formula	symmetry	system	functional	result
Sr3CaMn3TiO12	Pma2	-	r2SCAN+U	conduction-band density-of-states effective mass 1.2 mₑ; N_c at 300 K 3.2e+19 cm^-3; energy of the next same-spin conduction band above the lowest conduction band 0.05 eV; effective hole mass 1.8 mₑ; m_h* (DOS) 4.4 mₑ; N_v at 300 K 2.3e+20 cm^-3
InZr6Mg	P4/mmm, #123	-	r²SCAN	real dielectric function ε_1(633 nm) -5.5; imaginary part of the dielectric function at 633 nm 20
Ca8PdN4	F-43m	-	r²SCAN	calculated VBM–CBM gap 0.19 eV
Hg3MnTe4	P-43m	-	r2SCAN+rVV10	closest Mn–Te contact distance 2.72 Å; closest Hg–Te contact distance 2.83 Å
AlCoZr	P-62m, #189	-	r²SCAN	color coordinate L* 81; a* coordinate in CIELAB color space 0.00; CIELAB b* 4; C* 4
Sn2CdMgAs4	I-4, #82	119Sn Mössbauer resonance	r2SCAN+rVV10	average isomer shift relative to CaSnO3 or SnO2 1.76 mm/s
Ga2AuNiSr	P4/nmm, #129	-	r²SCAN	color coordinate L* 83; a* coordinate in CIELAB color space 4; CIELAB b* 4; C* 6
SrCs2H4	I4/mmm, #139	-	r2SCAN+rVV10	in-plane electron effective mass m*_ab 0.48 mₑ